Simulation summary

compound & symmetry & case & theory & result \\
\hline
Ba3Pd2Ga2 & Immm & - & WC & mean density of states in a window of roughly ±0.2 eV centred on EF 0.604 states/eV per atom \\
Ag2CuAl2 & Imm2 & (010) surface, 7.5 Å film & r2SCAN meta-GGA & calculated Eg 0.00 eV \\
delafossite ScCuO2 & R-3m & Mo substituting for Sc, 1 in 7 & r2SCAN meta-GGA & lattice parameter a 3.219 Å; c 17.14 Å; average distance from the dopant site to its 6 nearest neighbors 2.135 Å; volumetric strain based on volume per atom -0.028 % \\
Ta2W2MoS10 & Cm & sheet, 1 layer & r²SCAN+D3(BJ) & ionization potential (IP) 5.94 eV \\